First-principles data

orthorhombic ZnAuAgPd$_{2}$ [Cmcm, #63] | DFT (PBEsol) | bulk modulus: 163 GPa
tetragonal AgZn$_{3}$Cu$_{2}$Y$_{6}$ [I4mm, #107] | PET-OMAD-S (machine-learned potential) | bulk modulus: 66 GPa
Ca3IrAl3Si2 [P-62m] | PET-OMAD-S (machine-learned potential) | bulk modulus: 76 GPa
tetragonal AlHg$_{2}$AgTe$_{4}$ [I$\bar{4}$2m, #121] | PET-MAD-S 1.6 (machine-learned potential) | bulk modulus: 43 GPa
Rb4CdP2 [R-3m] | PBEsol+D3(BJ) | bulk modulus: 21 GPa
LaPd7As2 [I4/mmm] | MACE-MPA-0 (machine-learned potential) | bulk modulus: 112 GPa
tetragonal HfTi$_{4}$Ge$_{3}$ [I4/mcm, #140] | PET-OMat-S (machine-learned potential) | bulk modulus: 127 GPa
monoclinic ZrHf$_{2}$Ba$_{2}$O$_{8}$ [C2/m, #12] | MACE-MPA-0 (machine-learned potential) | bulk modulus: 99 GPa